YIrB in P63/mmc; r2SCAN; E_f -0.80 eV/atom
hexagonal mercury(II) oxide; r2SCAN+rVV10; magnetization M 0.00 Bohr magnetons per atom
Pt5CeP in #123; r2SCAN; crystallographic density Dx 16.14 g/cm3; cohesive energy 5.87 eV/atom; density of states at the Fermi level 0.79 per eV per atom
Al2Gd3 in #136; r2SCAN; crystallographic density Dx 6.58 g/cm3; formation energy ΔEcp relative to the most competing phases -45 meV per atom; cohesive energy 4.26 eV/atom; density of states at the Fermi level 0.52 per eV per atom; vs expt.: Al2Gd3 (phase not stated): density = 6.549 g/cm³ (X-ray density)
BeMgSe2 in #122; r2SCAN; crystallographic density Dx 3.72 g/cm3; formation energy ΔEcp relative to the most competing phases 44 meV per atom; cohesive energy 3.80 eV/atom
RuPS in #14; HSE06; computed band gap Eg 1.24 eV
TiTe3 in P21/m; rev-vdW-DF2; crystallographic density Dx 6.64 g/cm3; formation energy ΔEcp relative to the most competing phases 27 meV per atom; density of states at the Fermi level 0.40 per eV per atom
ZnBiO2I in #99; r2SCAN+rVV10; crystallographic density Dx 7.06 g/cm3; formation energy ΔEcp relative to the most competing phases 72 meV per atom; cohesive energy 3.50 eV/atom
PtCu2Se6 in #58; HSE06; computed band gap Eg 0.10 eV
RbP2N3S in Pma2; r2SCAN+rVV10; magnetization M 0.00 Bohr magnetons per atom
CdFeF4 in Pmn21; r2SCAN+U; E_f -2.49 eV/atom
Sc3Tm3S8 in #166; PBE; average volume per atom 21.1 A^3/atom